DFT results

formula, system, theory, Ir 4f7/2 core-electron binding energy (CEBE) from E_F on a scale anchored to one measured line [eV], XPS chemical shift of Ir 4f7/2 from the substrate component [eV]
"Ir(111)-(2×2)-O (θ = 1/4, fcc sites)", "surface Ir atom (bonded to 9 Ir, and to S of the adsorbate; 1.2 Å below the adsorbate-free surface's top heavy atom) beside adsorbed atomic S, surface coverage 0.98 nm⁻²", PBEsol ΔSCF on r2SCAN+rVV10 geometries, 60.45, -0.35